r2SCAN meta-GGA gives the (01-1) surface of Cu5Au4Al [P-1] an electron work function of 4.67 eV.

r2SCAN meta-GGA gives Cr1 O6 Te1 Y1 [P3̄1c] a density of 5.49 g cm⁻³, an energy relative to the most stable decomposition products of -15 meV per atom and an atomization energy per atom of 5.34 eV per atom.

r2SCAN meta-GGA predicts that Al2 Sr3 Zn4 [C2/m] has a shear modulus G of 21 GPa and an E of 54 GPa.

r2SCANh gives B1 Co3 O5 [Pbam] a calculated min. direct gap of 2.34 eV, a density of 5.45 g cm⁻³ and an energy relative to the most stable decomposition products of 33 meV per atom.

r2SCAN+U predicts that Mg1 Mo2 O4 [Fd3̄m] has a r2SCAN+U BTE phonon MFP at 50% thermal conductivity accumulation at 300 K of 166.7 nm, a four-phonon scattering fraction for heat-carrying modes at 300 K from the Boltzmann transport equation with r2SCAN+U of 19.5 % and an enhancement of lattice thermal conductivity by isotopic purification at 300 K (r2SCAN+U) of 8.2 %.

HSE06 hybrid DFT gives B2 Ca1 Hf1 O6 [R3̄] a calculated VBM–CBM gap of 6.97 eV.

r2SCAN+rVV10 gives Al1 In1 Mn1 S4 [R3m] a K0 of 41 GPa.

r2SCAN meta-GGA predicts that V-phase Ti₄Ni₄Si₇ has a spectral width of the hyperbolic region of 0.00 eV, a C*ab of 6, a color coordinate L* of 76, a CIELAB a* of 0.00, a CIELAB yellow-blue coordinate b* of 6 and a lowest plasma energy Ep over electric-field directions of 1.91 eV.

r2SCAN, from the optical spectrum predicts that Heusler Co2TiSn [Fm-3m] has an intraband plasma frequency of 2.95 eV.

DFT-LDA predicts that the (01-18) surface of Sc4BS3 [R-3m] has an electron work function of 3.60 eV.

r2SCAN meta-GGA predicts that Cr2 Ni1 Te4 [Fd3̄m] has a formation energy from the elements of -0.35 eV per atom.

Boltzmann equation in r2SCAN gives Ag1 In1 Te4 Zn2 [I4̄2m] a relative coherence contribution to the lattice thermal conductivity at 300 K (BTE, r2SCAN) of 2.28 %, a r2SCAN Boltzmann-transport lattice thermal conductivity anisotropy (highest/lowest direction) at 300 K of 1.06, a worst-direction phonon thermal conductivity kph at 300 K (Boltzmann transport, r2SCAN) of 3.62 W m-1 K-1, a mean fractional phonon linewidth at T = 300 K from r²SCAN Boltzmann transport calculations of 1.69 % and an orientation-averaged phonon thermal conductivity at 300 K from r²SCAN Boltzmann transport calculations of 3.77 W m-1 K-1.